Simulation summary

Cu₂ZnSnSe₄(100) covered by CrB(010) was studied in r2SCAN+rVV10 with HSE06 band edges (remark: this method failed a lab check: a barrier's change between two metals on one substrate), where its n-SBH equals 0.335 eV and its p-SBH equals 0.428 eV.

Within r2SCAN+rVV10 with HSE06 band edges, Bi₁₂GeO₂₀(110) covered by Au(110) (remark: this method failed a lab check: a barrier's change between two metals on one substrate) is found to have an n-SBH of 0.956 eV and a p-SBH of 2.41 eV.